DFT results

According to PBE+D3(BJ), rhombohedral In2AlGaO6 (#146) has an average electron effective mass of 0.22 m_0.
According to GLLB-SC, monoclinic SnBr4 (#14) has an average electron effective mass of 0.81 m_0.